Calculated properties

crystal	space group	case	functional	remark	result
NbCu2Si2	#139	-	a learned potential, on a structure that the potential relaxed and DFT didn't	-	MLIP-relaxed volume (no DFT relaxation) 13.49 Å3/atom; ΔEf with both energy and relaxation from an ML potential instead of DFT -0.152 eV atom⁻¹; machine-learned force field energy above the hull of competing phases (MLFF-optimised geometry, not optimised by DFT) 200 meV per atom
KPbBiTeO6	#146	-	r²SCAN	-	net magnetization 0.00 μ_B/atom
BiRuO3(SeO4)	#147	-	HSE	-	computed bandgap energy 2.01 eV
rock-salt thorium monocarbide	-	-	r²SCAN	-	average surface energy γ_avg of the Wulff particle 0.88 J/m2; fractional area of the dominant set of symmetry-equivalent faces on the Wulff polyhedron 100 %; equilibrium morphology flatness 1; elongation of the equilibrium crystal shape 1; equilibrium morphology sphericity 0.81; E_f of a 5 nm nanoparticle -0.255 eV atom⁻¹
InAlGeO5	#55	-	r²SCAN	-	volume 10.2 Å3/atom
LiMnScWO6	#146	-	r²SCAN	-	bulk elastic modulus 148 GPa
Li4BaSrCaSi2N6	P1	-	HSE	-	computed bandgap energy 3.32 eV
cubic perovskite SrNbO3	Pm-3m	(100) surface	r²SCAN	-	surface energy γ 1.31 J/m2
RbGaF3	#129	-	HSE	-	computed bandgap energy 4.98 eV
LaNb3O6	#182	-	HSE	-	computed bandgap energy 2.14 eV
Ir2GaAl	#123	-	r2SCAN, harmonic	-	r2SCAN wavenumber of the lowest Γ-point optical phonon (negative when imaginary) 106 cm⁻¹; largest vibrational wavenumber at the Brillouin-zone centre (r2SCAN, LO shift omitted) 301 cm⁻¹; lowest phonon frequency at cell-doubling wave vectors from r2SCAN (negative values denote imaginary modes) 83 cm⁻¹; r2SCAN most negative phonon frequency (0 if no imaginary modes) 0 cm⁻¹; maximum phonon energy ħω_max (r²SCAN) 385 cm⁻¹; centre of gravity of the r²SCAN vibrational density of states 186 cm⁻¹
AcAlO3	#221	-	r²SCAN	-	net magnetization 0.00 μ_B/atom
MnTi2N3	#164	-	r²SCAN	-	volume 9.5 Å3/atom
W3SeS5	#9	-	r2SCAN+rVV10	-	net magnetization 0.00 μ_B/atom
SrSn2As2	#166	-	r2SCAN+rVV10	-	bulk elastic modulus 48 GPa
PbAs2O6	#15	-	HSE06 with spin-orbit coupling where it matters, at 300 K	-	n-type DOS effective mass md* at the HSE06 level 0.72 m_0
(010) Mg2SnSiP4 surface	#7	-	r2SCAN+rVV10	perhaps lowered by a distortion	surface energy γ 1.23 J/m2
SrNb2Se4	#19	-	the study of doping limits (r2SCAN, against HSE06's band edges)	-	lowest Fermi level attainable by p-type doping, referenced to the VBM -1.36 eV; n-type Fermi-level pinning position below the conduction band edge 1.13 eV
Zr3Sn2N2	#166	-	r²SCAN	-	volumetric mass density 7.61 g cm⁻³; atomisation energy per atom 5.92 eV atom⁻¹; N(EF) 0.214 per eV per atom
Ta2Ni2Pt	#139	-	r²SCAN	-	formation energy from the elements -0.31 eV atom⁻¹
MnCo7	#225	-	r²SCAN	-	formation energy from the elements 0.00 eV atom⁻¹
BaAg2O2	#141	-	r2SCAN+rVV10	-	bulk elastic modulus 72 GPa
CsNaMnAs2O6	#14	-	r2SCAN+U	-	computed bandgap energy 3.39 eV
Ba23HgSb8(BO3)8	#156	-	r²SCAN	-	formation energy from the elements -2.49 eV atom⁻¹